Computed values

Q: What does perturbation theory (r2SCAN) give for Ga2Te5 [P4/nnc] (temperature: 600, bands: hse06, carriers: holes, doping: 19)?
A: The high-frequency dielectric constant ε∞ used in the AMSET calculation is 13.2.

Task: estimate the the Boltzmann equation for a metal (r2SCAN, scaled by Ziman's formula, with PBEsol's spin-orbit correction) result for Mo3 Re3 Tc2 Zr4 [P4/mmm, #123].
Answer: phonon contribution to the resistivity at 77 K from Ziman's formula with the r2SCAN functional and any spin-orbit coupling (SOC) correction 2.64 μΩ·cm

Task: estimate the r2SCAN result for Be2 Ir2 Lu1 [I4/mmm, #139].
Answer: D_calc 13.21 g cm⁻³, E_hull (compound itself excluded from the hull) 168 meV per atom, atomization energy per atom 5.84 eV atom⁻¹ and electronic DOS g(EF) 0.34 per eV per atom

Task: estimate the Boltzmann equation in r2SCAN+rVV10 result for Ge4Te3Se [R3m] (temperature: 300).
Answer: Tr(κL)/3 at 300 K from DFT (r2SCAN) and the Boltzmann transport equation 2.10 W/(m K), minimum over directions of the lattice thermal conductivity κl at 300 K from r2SCAN Boltzmann transport 1.18 W/(m K), max-to-min anisotropy ratio of the phonon thermal conductivity at 300 K from r²SCAN BTE calculations 2.17, mean relative phonon linewidth at 300 K (BTE, r2SCAN) 2.61 % and off-diagonal fraction κOD/κL at 300 K (BTE, r2SCAN) 12.09 %

Task: estimate the r2SCAN+rVV10 result for Sn1 Te1 Ti6 [Pm-3, #200].
Answer: net spin moment 0.6 μB per atom

Task: estimate the r2SCAN+U result for O3 W1 [I-42d, #122] (remark: without LO-TO splitting).
Answer: highest-frequency Γ mode without LO–TO splitting 1006 cm-1

Q: What does r2SCAN give for Pd1 Si2 [Fm-3m, #225]?
A: The D_calc is 5.63 g cm⁻³, the atomization energy per atom is 4.62 eV atom⁻¹ and the electronic DOS g(EF) is 0.276 per eV per atom.

Q: What does r2SCAN give for Lu3Sc4MgIr8 [Pm-3m]?
A: The line resistivity at 8 nm linewidth and 300 K (square cross-section, r2SCAN) is 15.0 μΩ·cm.

Task: estimate the r2SCAN+rVV10 result for the (001) surface of YBeGe2 [Cmcm].
Answer: work function 3.9 eV

Q: What does r2SCAN+rVV10 give for the (210) facet of As1 Ba1 Rb1 Se4 [Pnma, #62]?
A: The E_surf is 0.3 J/m2.

Q: What does r2SCAN give for Zn2Pt2SnO8 [Pnnm] (no spin)?
A: The average volume per atom is 11 Å^3/atom.

Task: estimate the r2SCAN result for SrAuAl4 [Cmcm].
Answer: average volume per atom 20 Å^3/atom

Task: estimate the r2SCAN+rVV10 result for Rb2Te2 [P-62m].
Answer: average volume per atom 47 Å^3/atom

Task: estimate the r2SCAN+U result for Mg3 Mn1 O4 [Cmmm, #65].
Answer: calculated minimum direct band gap 3.06 eV

Task: estimate the r2SCAN result for LiBe2AlS4 [Pc].
Answer: bulk modulus 73 GPa

Q: What does HSE06 give for As2 Cd1 Mg1 Zn1 [P3m1, #156]?
A: The calculated E_gap is 0.9 eV.

Q: What does HSE06+D3 give for Ag1 Al1 Ge2 P4 [I-4, #82]?
A: The calculated E_gap is 1.6 eV.

Task: estimate the r2SCAN result for Al5 B16 Ti2 V1 [P6/mmm, #191].
Answer: formation energy from the elements -0.4 eV atom⁻¹

Task: estimate the r2SCANh result for Li2 O3 V1 [C2/m, #12].
Answer: average volume per atom 8 Å^3/atom

Q: What does r2SCAN give for As4 Fe1 Os1 [P2/m, #10]?
A: The formation energy from the elements is -0.2 eV atom⁻¹.

Q: What does r2SCAN+rVV10 give for the (211) facet of F2 O1 Sb1 [P-1, #2]?
A: The E_surf is 0.0 J/m2.

Q: What does r2SCAN give for Al3 Co1 O6 [R3, #146]?
A: The formation energy from the elements is -2.8 eV atom⁻¹.

Task: estimate the r2SCAN+rVV10 result for As4 O12 Si3 [R3c, #161].
Answer: net spin moment 0.0 μB per atom

Task: estimate the r2SCAN result for the (001) facet of O7 Sr3 W2 [I4/mmm, #139].
Answer: E_surf 0.8 J/m2

Task: estimate the r2SCAN+rVV10 result for the (100) facet of Re2 S3 Se1 [P-1, #2].
Answer: E_surf 0.2 J/m2

Task: estimate the HSE06 result for SrTa2N4 [P63].
Answer: net spin moment 0.0 μB per atom

Q: What does r2SCAN+U give for Fe1 O6 Ra2 W1 [I4/mmm, #139]?
A: The shear modulus is 59 GPa and the Young's modulus is 153 GPa.

Task: estimate the r2SCAN result for LaPt [Cmcm].
Answer: hyperbolic window width ΔE 0.00 eV, chroma 5, L* 71, color coordinate a* 1, b* value -5 and lowest of the three principal plasma energies 4.58 eV

Task: estimate the r2SCAN result for La1 O5 Tc1 [P4/nmm, #129].
Answer: D_calc 4.26 g cm⁻³, E_hull (compound itself excluded from the hull) 25 meV per atom and atomization energy per atom 5.78 eV atom⁻¹

Task: estimate the HSE06 result for Cd2 Hf1 Nb1 O6 [R-3, #148].
Answer: formation energy from the elements -2.4 eV atom⁻¹

In experiments on Ge1 S2 (orthorhombic, Fdd2), the density is 3.01 g/cm³ (298 K).
Q: What does optB86b-vdW give for Ge1 S2 [P42/nmc, #137]?
A: The D_calc is 3.40 g cm⁻³ and the E_hull (compound itself excluded from the hull) is 22 meV per atom.

Q: What does r2SCAN+rVV10 give for Ag1 Bi1 Se3 Sn1 [P3m1, #156]?
A: The net spin moment is 0.0 μB per atom.